Computed values

Compound; Space group; Case; Theory; Remark; Result
SrRh2As2; I4/mmm; (100) surface, 6.0 Å film; r2SCAN; -; surface energy per unit area 1.1 J/m^2
Sr4Pd3Au5Sn2Ge6; Fmm2; -; r2SCAN; -; "DOS within ~0.4 eV of EF 0.435 states/eV per atom; mixing energy relative to Sr2Pd4SnGe3 and Sr2Au4SnGe3 in the P-4m2 structure 1.967 meV/atom"
AgZnInSe3; Cm; substitutional Tl on the In site, site fraction 1/6; r2SCAN; -; "a-axis lattice constant 13.95 Å; b lattice parameter 4.164 Å; unit cell dimension c 6.022 Å; average nearest-neighbor distance at the 4-coordinate dopant site 2.685 Å; relative change in mean atomic volume 0.488 %"
Pt2Au13; P-1; neutral Pt vacancy, 30-atom cell; optPBE-vdW; -; DOS within ~0.4 eV of EF 0.312 states/eV per atom
SrTaNO2; I4cm; -; PBEsol; -; θD from elastic constants 506.6 K
wurtzite indium monobismuthide; -; (11-20) surface, 9.5 Å thick layer; PET-MAD-S 1.6 (machine-learned potential); -; surface energy per unit area 0.3 J/m^2
RhPd2In4; I4/mmm; neutral Rh vacancy, 28-atom cell, from the pure elements; vdW-DF3-opt2; doubtful: it includes the strain energy of another functional's geometry; defect formation enthalpy ΔHf 0.7 eV
CoPt2Cu; -; (110) film, thickness ~8 Å, Al replacing the outermost Co atoms; HSE06; doubtful; vacuum work function 4.9 eV
NiAu6Cu5; Immm; -; PBEsol; -; bulk modulus B0 176 GPa
BeHg2ZnSeTe3; Pm; -; r2SCAN; -; "G_VRH 20.54 GPa; Hill-averaged Young's modulus 53.94 GPa; highest Γ-point phonon frequency of the simulation cell 480.6 cm^-1; mixing energy relative to Hg3ZnSeTe3 and Be3ZnSeTe3 in the Pmm2 structure 12.11 meV/atom; polycrystalline Poisson's ratio ν (Hill average) 0.313; polycrystalline longitudinal sound velocity 3.326 km s⁻¹"
TlSbO4; Cmmm; (100) surface, 10.3 Å thick layer; TM; -; vacuum work function 6.9 eV
Zr4CoAg; P4/mcc; substitutional Hf on the Zr site, site fraction 1/16; HSE06; -; calculated gap between the highest occupied and lowest unoccupied levels 0.000 eV
Pd8Au3; C2/m; -; EAM (force field); -; cell volume per atom 15 A^3/atom
Sr2CaWN4; Pmn2_1; neutral Sr antisite on the Ca site, 32-atom supercell, referenced to the pure elements; r2SCAN; -; defect formation enthalpy ΔHf 0.3 eV
Mg2Sc2Zr; I4/mmm; (001) surface, 11.0 Å thick layer; v2-sregTM; -; DOS within ~0.2 eV of EF 1.050 states/eV per atom
α″-Fe8N; -; -; PBEsol+DMFT; -; "largest long-lived d-shell local moment in the paramagnetic state 2.314 μB; largest instantaneous d-shell moment m_inst 2.635 μB"